Calculated properties

According to transition-state theory on RPBE with PBEsol's prefactor, an isolated W adatom at the A-type step (square microfacet) of Ru(0001) (remark: the same calculation in r2SCAN+rVV10 missed its lab check on barriers; the adatom is metastable, as it's lower once it enters or rearranges the surface) has a single-path hop rate of a step-attached adatom along the step foot at 25 °C of 2.6e-07 s⁻¹, a single-path hop rate of a step-attached adatom along the step foot at 100 °C of 0.0018 s⁻¹, a single-path hop rate of a step-attached adatom along the step foot at 250 °C of 42 s⁻¹ and a single-path hop rate of a step-attached adatom along the step foot at 400 °C of 11000 s⁻¹.
At the transition-state theory on PBEsol with r²SCAN+rVV10's prefactor level, a single Ir adatom at an A-type step on Ir(111) with 50% Ta in the edge row, at every other site (remark: the same calculation in r2SCAN+rVV10 missed its lab check on barriers; the added element's arrangement is assumed) shows a single-path hop rate of a step-attached adatom along the step foot at 25 °C of 2.9e-11 s⁻¹, a single-path hop rate of a step-attached adatom along the step foot at 100 °C of 1.3e-06 s⁻¹, a single-path hop rate of a step-attached adatom along the step foot at 250 °C of 0.26 s⁻¹ and a single-path hop rate of a step-attached adatom along the step foot at 400 °C of 230 s⁻¹.
According to transition-state theory on r²SCAN+rVV10, a single Mo adatom at a B step (with a triangular microfacet) of Au(111) (remark: this method missed its lab check on barriers; the adatom is metastable, as it's lower once it enters or rearranges the surface) has a single-path hop rate of a step-attached adatom along the step foot at 25 °C of 210000 s⁻¹, a single-path hop rate of a step-attached adatom along the step foot at 100 °C of 5.4e+06 s⁻¹, a single-path hop rate of a step-attached adatom along the step foot at 250 °C of 2.2e+08 s⁻¹ and a single-path hop rate of a step-attached adatom along the step foot at 400 °C of 1.7e+09 s⁻¹.
At the transition-state theory on PBEsol level, Mo/Rh(100), single adatom at a close-packed step (remark: the same calculation in r2SCAN+rVV10 missed its lab check on barriers) shows a single-path hop rate of a step-attached adatom along the step foot at 25 °C of 6.5e-05 s⁻¹, a single-path hop rate of a step-attached adatom along the step foot at 100 °C of 0.16 s⁻¹, a single-path hop rate of a step-attached adatom along the step foot at 250 °C of 1200 s⁻¹ and a single-path hop rate of a step-attached adatom along the step foot at 400 °C of 170000 s⁻¹.